First-principles data

amorphous InGaZnO4, Ga atom (bonded to 5 O; to 4 O without the defect; 2.34 Å from the defect) at an O vacancy holding one H (charge +1; as H on metal; the missing O was bonded to 1 In, 2 Ga and 1 Zn; nearest metals Ga at 1.8 Å, Zn at 2.1 Å, In at 2.3 Å, Ga at 2.3 Å and Ga at 3.4 Å) by LAK on r²SCAN geometries (remark: such values missed their lab check; a learned potential made the glass) → ⁷¹Ga quadrupolar coupling constant C_Q 33.4 MHz